| compound | space group | system | method | remark | result |
|---|---|---|---|---|---|
| copper (Cu) | Fm-3m | unsupported 0.72-nm-thick nanosheet with (100) faces, made, 4 monolayers, 300 K, transport along [001] | DFT (r2SCAN) | not checked against measurements | width-normalized ballistic conductance at ΔE_F = -0.2 eV 9.40 G₀/nm; width-normalized ballistic conductance at ΔE_F = -0.1 eV 9.75 G₀/nm; width-normalized ballistic conductance at ΔE_F = +0.1 eV 10.7 G₀/nm; width-normalized ballistic conductance at ΔE_F = +0.2 eV 11.1 G₀/nm |
| RuAl | Pm-3m | free-standing 1.9 nm thick (110) film, 9 atomic layers, with 7.9 O atoms/nm² adsorbed in an ordered layer on the top face, 300 K, current along [1-10] | DFT (r2SCAN) | not checked against measurements; magnetic here, unlike the bulk, perhaps spuriously; functionals differ widely on its moments | width-normalized ballistic conductance at ΔE_F = -0.2 eV 21.3 G₀/nm; width-normalized ballistic conductance at ΔE_F = -0.1 eV 20.8 G₀/nm; width-normalized ballistic conductance at ΔE_F = +0.1 eV 18.1 G₀/nm; width-normalized ballistic conductance at ΔE_F = +0.2 eV 16.4 G₀/nm |
| molybdenum (Mo) | Im-3m | unsupported 0.91-nm-thick nanosheet with (111) faces, made, 10 monolayers, 300 K, transport along [1-21] | DFT (r2SCAN) | not checked against measurements | Sharvin conductance per unit width 6.54 G₀/nm; ballistic conductance per unit cross-sectional area 0.557 ×10¹⁵ S/m²; (G_bal/A)/(G_bal/A)_bulk 0.467; conductivity relative to bulk at the same constant relaxation time 0.182 |
| NiAl | Pm-3m | free-standing 0.61 nm thick (110) film, 3 atomic layers, with 8.6 F atoms/nm² adsorbed in an ordered layer on the top face, 300 K, current along [1-10] | PBEsol on rescaled r²SCAN geometries | not checked against measurements | width-normalized ballistic conductance at ΔE_F = -0.2 eV 7.33 G₀/nm; width-normalized ballistic conductance at ΔE_F = -0.1 eV 7.49 G₀/nm; width-normalized ballistic conductance at ΔE_F = +0.1 eV 6.71 G₀/nm; width-normalized ballistic conductance at ΔE_F = +0.2 eV 6.50 G₀/nm |
| gold (Au) | Fm-3m | unsupported 4.05-nm-thick nanosheet with (111) faces, made, 17 monolayers, 300 K, transport along [10-1] | DFT (r2SCAN) | not checked against measurements | Sharvin conductance per unit width 46.5 G₀/nm; ballistic conductance per unit cross-sectional area 0.890 ×10¹⁵ S/m²; (G_bal/A)/(G_bal/A)_bulk 0.986; conductivity relative to bulk at the same constant relaxation time 0.946 |
| elemental rhodium (Rh) | Fm-3m | unsupported 0.66-nm-thick nanosheet with (111) faces, made, 3 monolayers, 300 K, transport along [10-1] | PBEsol + non-self-consistent spin-orbit coupling on rescaled r²SCAN geometries | not checked against measurements | width-normalized ballistic conductance at ΔE_F = -0.2 eV 18.9 G₀/nm; width-normalized ballistic conductance at ΔE_F = -0.1 eV 18.7 G₀/nm; width-normalized ballistic conductance at ΔE_F = +0.1 eV 16.9 G₀/nm; width-normalized ballistic conductance at ΔE_F = +0.2 eV 16.8 G₀/nm |
| cobalt metal (Co) | Fm-3m | unsupported 0.69-nm-thick nanosheet with (100) faces, made, 4 monolayers, 300 K, transport along [011] | r²SCAN on rescaled PBEsol geometries | not checked against measurements; a lower magnetic state may have been missed | width-normalized ballistic conductance at ΔE_F = -0.2 eV 12.2 G₀/nm; width-normalized ballistic conductance at ΔE_F = -0.1 eV 12.0 G₀/nm; width-normalized ballistic conductance at ΔE_F = +0.1 eV 13.4 G₀/nm; width-normalized ballistic conductance at ΔE_F = +0.2 eV 13.3 G₀/nm |
| molybdenum monophosphide (MoP) | P-6m2 | unsupported 0.84-nm-thick nanosheet with (10-10) faces, made, [0001] transport at 300 K, asymmetrically terminated film of 6 atomic planes, P-terminated top side decorated with ordered H adatoms at an areal density of 9.7 nm⁻² | PBEsol on rescaled r²SCAN geometries | not checked against measurements | Sharvin conductance per unit width 8.14 G₀/nm; ballistic conductance per unit cross-sectional area 0.756 ×10¹⁵ S/m²; (G_bal/A)/(G_bal/A)_bulk 0.997; conductivity relative to bulk at the same constant relaxation time 0.535; ballistic conductance normalised by that of the bare film for the same transport direction 0.939 |
| Pt | Fm-3m | free-standing 2.94 nm thick (111) film, 13 atomic layers, 300 K, current along [1-21] | r²SCAN on rescaled PBEsol geometries | not checked against measurements | width-normalized ballistic conductance at ΔE_F = -0.2 eV 67.9 G₀/nm; width-normalized ballistic conductance at ΔE_F = -0.1 eV 69.9 G₀/nm; width-normalized ballistic conductance at ΔE_F = +0.1 eV 55.4 G₀/nm; width-normalized ballistic conductance at ΔE_F = +0.2 eV 47.6 G₀/nm |
| TaP | I41md | free-standing 1.74 nm thick (112) film, 16 atomic layers, unlike faces with the top one Ta-terminated, 300 K, current along [11-1] | PBEsol on rescaled r²SCAN geometries | not checked against measurements; functionals differ widely on its moments | Sharvin conductance per unit width 3.05 G₀/nm; ballistic conductance per unit cross-sectional area 0.137 ×10¹⁵ S/m²; (G_bal/A)/(G_bal/A)_bulk 4.36; conductivity relative to bulk at the same constant relaxation time 2.14 |
| IrAl | Pm-3m | free-standing 0.64 nm thick (110) film, 3 atomic layers, with 7.9 Cl atoms/nm² adsorbed in an ordered layer on the top face, 300 K, current along [1-10] | RPBE on rescaled r²SCAN geometries | not checked against measurements; the adsorbed atoms are so close that they probably repel and overlap | width-normalized ballistic conductance at ΔE_F = -0.2 eV 3.69 G₀/nm; width-normalized ballistic conductance at ΔE_F = -0.1 eV 3.71 G₀/nm; width-normalized ballistic conductance at ΔE_F = +0.1 eV 3.06 G₀/nm; width-normalized ballistic conductance at ΔE_F = +0.2 eV 2.88 G₀/nm |
| nickel monosilicide (NiSi) | Pnma | unsupported 3.06-nm-thick nanosheet with (001) faces, made, 44 atomic layers thick, terminated on each side by Si 0.59 Å above the next Ni plane before relaxation, current in the [100] direction at 300 K | DFT (r2SCAN) | not checked against measurements; a slightly lower magnetic state may exist | width-normalized ballistic conductance at ΔE_F = -0.2 eV 19.1 G₀/nm; width-normalized ballistic conductance at ΔE_F = -0.1 eV 20.9 G₀/nm; width-normalized ballistic conductance at ΔE_F = +0.1 eV 22.0 G₀/nm; width-normalized ballistic conductance at ΔE_F = +0.2 eV 24.5 G₀/nm |
| WSi2 | I4/mmm | free-standing 1.17 nm thick (001) film, 9 atomic layers, both faces Si-terminated and cut 1.29 Å above the next W layer, 300 K, current along [110] | RPBE on rescaled r²SCAN geometries | not checked against measurements | width-normalized ballistic conductance at ΔE_F = -0.2 eV 7.22 G₀/nm; width-normalized ballistic conductance at ΔE_F = -0.1 eV 5.71 G₀/nm; width-normalized ballistic conductance at ΔE_F = +0.1 eV 7.66 G₀/nm; width-normalized ballistic conductance at ΔE_F = +0.2 eV 8.83 G₀/nm |
| elemental tantalum (Ta) | Im-3m | unsupported 1.17-nm-thick nanosheet with (110) faces, made, 5 monolayers, 300 K, transport along [001] | PBEsol + non-self-consistent spin-orbit coupling on rescaled r²SCAN geometries | not checked against measurements | Sharvin conductance per unit width 25.2 G₀/nm; ballistic conductance per unit cross-sectional area 1.69 ×10¹⁵ S/m²; (G_bal/A)/(G_bal/A)_bulk 0.905; conductivity relative to bulk at the same constant relaxation time 0.784 |
| iridium (Ir) | Fm-3m | unsupported 0.67-nm-thick nanosheet with (111) faces, made, slab of 3 atomic layers, ordered Cl adlayer (7.8 atoms/nm²) on the top surface, 300 K, transport along [1-21] | PBEsol + non-self-consistent spin-orbit coupling on rescaled r²SCAN geometries | not checked against measurements; the adsorbed atoms are so close that they probably repel and overlap | Sharvin conductance per unit width 13.4 G₀/nm; ballistic conductance per unit cross-sectional area 1.57 ×10¹⁵ S/m²; (G_bal/A)/(G_bal/A)_bulk 0.816; conductivity relative to bulk at the same constant relaxation time 0.543; ballistic conductance normalised by that of the bare film for the same transport direction 0.792 |
| TiN | Fm-3m | free-standing 4.02 nm thick (100) film, 19 atomic layers, 300 K, current along [011] | RPBE on rescaled r²SCAN geometries | not checked against measurements | Sharvin conductance per unit width 62.1 G₀/nm; ballistic conductance per unit cross-sectional area 1.19 ×10¹⁵ S/m²; (G_bal/A)/(G_bal/A)_bulk 0.964; conductivity relative to bulk at the same constant relaxation time 0.924 |